r²SCAN ΔSCF on HSE06 geometries run on nitrided SiO₂ on the (112̄0) face of 4H-SiC, C atom (bonded to 3 Si at 1.78 to 1.79 Å; 0.0 Å from the defect's centre; 0.7 Å into the 4H-SiC from the interface) at a C dangling bond (backed by three Si) (charge -1; 0.7 Å into the 4H-SiC from the interface) in a stack (remark: atoms' shifts narrowly missed their lab check; one small model of the interface) finished: core-level C 1s binding-energy shift (relative to the same atom without the defect) = -2.49 eV
r²SCAN ΔSCF on r²SCAN+rVV10 geometries run on hydroxylated α-Al2O3(0001), with 15.3 bridging OH per nm², C atom (in C9H24HfN3; bonded to 2 H, N and C; one of 3 alike) of the adsorbed product of the step O-H* + Hf(NEtMe)4 → O-Hf(NEtMe)3* + HNEtMe, coverage 0.73 per nm² (remark: not checked against measurements; the product may have lower forms) finished: core-level C 1s binding-energy shift (relative to C bonded to 2 H, N and C in gaseous Hf(NEtMe)4) = -1.56 eV, initial-state part of the C 1s shift (relative to C bonded to 2 H, N and C in gaseous Hf(NEtMe)4) = -0.83 eV, final-state (screening) part of the C 1s shift (relative to C bonded to 2 H, N and C in gaseous Hf(NEtMe)4) = -0.73 eV
HSE06 ΔSCF on r²SCAN+rVV10 geometries run on fluorinated monoclinic HfO₂(1̄11) with a surface F density of 18.3 × 10¹⁴ cm⁻², C atom (in CH3Al; bonded to 3 H and Al) of reacted AlMe3 (split into CH3Al (on F) and C2H6 (with no bond to the surface)), coverage 0.76 per nm² (remark: not checked against measurements; the surface is metastable, as it has a lower form; other products may be lower) finished: core-level C 1s binding-energy shift (relative to C bonded to 3 H and Al in gaseous AlMe3) = 1.48 eV
PBEsol ΔSCF on r²SCAN+rVV10 geometries run on clean amorphous InGaZnO₄ surface, C atom (bonded to 3 H and C; C-C 1.53 Å; one of 3 alike) of intact adsorbed SiH3(NiPr2), coverage 0.86 per nm² (remark: not checked against measurements; one small patch, and a learned potential made the glass; partly dissociated, with a bond stretched by over 18%; at best metastable, as a reacted form is lower; a bond of the surface opens) finished: core-level C 1s binding-energy shift (relative to C bonded to 3 H and C in gaseous SiH3(NiPr2)) = 0.66 eV
r²SCAN ΔSCF on r²SCAN+rVV10 geometries run on pristine TiN(100), C atom (in C9H17HfN2; bonded to 3 H and N; one of 4 alike) of the adsorbed product of the step HfCp(NMe2)3 → Hf(C5H5)(NMe2)2* + NMe2*, coverage 0.86 per nm² (remark: not checked against measurements; the program warned about the relaxation's electronic state; the product may have lower forms; the hole is probably overscreened in this small cell) finished: core-level C 1s binding-energy shift (relative to C bonded to 3 H and N in gaseous HfCp(NMe2)3, after adding the adsorbate-free surface's work function) = -1.46 eV, final-state (screening) part of the C 1s shift (relative to C bonded to 3 H and N in gaseous HfCp(NMe2)3, after adding the adsorbate-free surface's work function) = -1.94 eV
r²SCAN ΔSCF on r²SCAN+rVV10 geometries run on clean rutile-TiO₂(110) slab, C atom (in C3H9Si; bonded to 3 H and Si; C-Si 1.86 Å; one of 2 alike) of the adsorbed product of the step SiMe3(NMe2) → SiMe3* + NMe2*, coverage 0.87 per nm² (remark: not checked against measurements; the product may have lower forms) finished: core-level C 1s binding-energy shift (relative to C bonded to 3 H and Si in gaseous SiMe3(NMe2)) = -0.19 eV, initial-state part of the C 1s shift (relative to C bonded to 3 H and Si in gaseous SiMe3(NMe2)) = 0.95 eV, final-state (screening) part of the C 1s shift (relative to C bonded to 3 H and Si in gaseous SiMe3(NMe2)) = -1.14 eV
r²SCAN ΔSCF on r²SCAN+rVV10 geometries run on clean W(110), C atom (in C6H5CoO; bonded to H, 2 C and Co; one of 5 alike) of the adsorbed product of the step CoCp(CO)2 → Co(C5H5)(CO)* + CO*, coverage 0.88 per nm² (remark: not checked against measurements; the product may have lower forms) finished: core-level C 1s binding-energy shift (relative to C bonded to H, 2 C and Co in gaseous CoCp(CO)2, after adding the adsorbate-free surface's work function) = -1.38 eV, initial-state part of the C 1s shift (relative to C bonded to H, 2 C and Co in gaseous CoCp(CO)2, after adding the adsorbate-free surface's work function) = 0.88 eV, final-state (screening) part of the C 1s shift (relative to C bonded to H, 2 C and Co in gaseous CoCp(CO)2, after adding the adsorbate-free surface's work function) = -2.26 eV
PBEsol ΔSCF on r²SCAN+rVV10 geometries run on bare Rh(111), C atom (bonded to 3 H and Al, and to Rh of the surface) of intact adsorbed AlMeCl2, coverage 1.01 per nm² (remark: not checked against measurements) finished: core-level C 1s binding-energy shift (relative to C bonded to 3 H and Al in gaseous AlMeCl2, after adding the adsorbate-free surface's work function) = -1.57 eV
HSE06 ΔSCF on r²SCAN+rVV10 geometries run on α-quartz SiO2(0001) with 9.7 geminal silanols per nm², C atom (bonded to 3 H and Ga; one of 3 alike) of intact adsorbed GaMe3, coverage 0.70 per nm² (remark: not checked against measurements) finished: core-level C 1s binding-energy shift (relative to C bonded to 3 H and Ga in gaseous GaMe3) = -0.87 eV
PBEsol ΔSCF on r²SCAN+rVV10 geometries run on hydroxylated monoclinic ZrO2(-111), with 4.5 bridging OH per nm², C atom (in CHO2; bonded to H and 2 O) of reacted HCOOH (split into CHO2 (on Zr) and H (on O)), coverage 0.75 per nm² (remark: not checked against measurements; other products may be lower; less sure, as electrons probably drifted into a level that the hole pulls down) finished: core-level C 1s binding-energy shift (relative to C bonded to H and 2 O in gaseous HCOOH) = -2.24 eV
RPBE ΔSCF on r²SCAN+rVV10 geometries run on bare Co(0001), C atom (in C5MoO5; bonded to O and Mo; one of 2 alike) of reacted Mo(CO)6 (split into C5MoO5 (on Co) and CO (on Co)), coverage 1.19 per nm² (remark: not checked against measurements; other products may be lower) finished: core-level C 1s binding-energy shift (relative to C bonded to O and Mo in gaseous hexacarbonylmolybdenum, after adding the adsorbate-free surface's work function) = -2.68 eV
r²SCAN ΔSCF on r²SCAN+rVV10 geometries run on bare Si(100), with buckled dimers (p(2×2)), C atom (in CH3; bonded to 3 H, and to Si of the surface) of reacted SiMe3(OMe) (split into C3H9OSi (on Si) and CH3 (on Si)), coverage 0.85 per nm² (remark: not checked against measurements; other products may be lower) finished: core-level C 1s binding-energy shift (relative to C bonded to 3 H and O in gaseous SiMe3(OMe)) = -3.27 eV, initial-state part of the C 1s shift (relative to C bonded to 3 H and O in gaseous SiMe3(OMe)) = -0.85 eV, final-state (screening) part of the C 1s shift (relative to C bonded to 3 H and O in gaseous SiMe3(OMe)) = -2.42 eV